DFT results

Crystal & Space group & Theory & Result \\
\hline
Al6AuPtLa2 & P4mm & r2SCAN meta-GGA & hyperbolic bandwidth 0.00 eV; mean interband ε″ (800–2500 nm) 36 \\
CoAmO3 & C2/m & r²SCAN+U shifted to the HSE06 gap & refractive index nb at 589 nm 2.61; n (λ = 589 nm, E at 15° to c) 2.71; n(589 nm) at 28° from the a axis 3.02 \\
Sc2NTe & R-3m & r2SCAN meta-GGA & CIELAB lightness L* 66; a* (CIELAB colour) -1; CIELAB b* (+ yellow, − blue) -1; C* value in CIELAB color space 1 \\
RhMgSc & I4mm & r2SCAN meta-GGA & volume 18 Å^3/atom \\
ZnTi2ZrN & P4/mmm & r2SCAN meta-GGA & μ_Zr 0.07 μ_B; μ_Ti 0.26 μ_B \\
Li3FeO4 & P2/c & r²SCAN+U & largest sphere-integrated spin magnetic moment 2.56 μ_B \\
CsNpBr6 & R-3m & r²SCAN+rVV10 & formation energy from the elements -1.5 eV per atom \\
C14H22Cu3O16S2 & P-1 & r²SCAN+rVV10 & electron effective mass mn* (density of states) 16 m₀; effective DOS Nc (T = 300 K) 1.6e+21 cm⁻³; energy distance to the next-lowest conduction band with the same spin orientation 0.02 eV; DOS effective mass m*_DOS (holes) 16 m₀; effective density of states in the valence band at 300 K 1.7e+21 cm⁻³; energy offset ΔE to the next same-spin valence band 0.32 eV \\
RaSe2 & C2/c & HSE06 hybrid DFT & computed energy gap 1.8 eV \\
ordered Cs0.5Rb0.5EuBi & P4mm & r²SCAN+rVV10 & formation energy from the elements -0.8 eV per atom \\
IrLaSr2 & P3m1 & r2SCAN meta-GGA & mean Bader charge on strontium atoms 0.60 e; mean Bader charge on lanthanum atoms 0.85 e; mean Bader charge on iridium atoms -2.05 e \\
PtPd4Mo & P2/m & r2SCAN meta-GGA & elastic stiffness C46 -28.6 GPa \\